We ran PBE+U on pyrophanite (MnTiO3) [R-3] (-3% biaxial strain in the (0001) plane) and found that its magnetic moment is 0.00 μ_B/atom.